- nickel iron oxide NiFe5O8 [#166]: hybrid DFT (HSE06) Eg (HSE06) 0.80 eV
- FeNbI6 [P-31m]: hybrid DFT (HSE06) Eg (HSE06) 1.00 eV
- titanium tungsten oxide TiWO4 [#12]: hybrid DFT (HSE06) Eg (HSE06) 0.00 eV
- cobalt ruthenium oxide CoRuO4 [#65]: hybrid DFT (HSE06) Eg (HSE06) 0.95 eV
- EuHCl [#129]: hybrid DFT (HSE06) Eg (HSE06) 2.28 eV
- cobalt fluoride CoF4 [#14]: hybrid DFT (HSE06) Eg (HSE06) 2.45 eV
- Na2CoO3 [Cmc21]: hybrid DFT (HSE06) Eg (HSE06) 2.97 eV
- spinel Co2TiO4 [Fd-3m]: hybrid DFT (HSE06) Eg (HSE06) 3.29 eV